Computed values

Q: What does PBEsol give for PtNi2Sn intermetallic (Fm-3m)?
A: The density of states within about 0.2 eV of the Fermi level is 0.583 states/eV per atom and the mean Fermi velocity is 5.739 10⁵ m/s.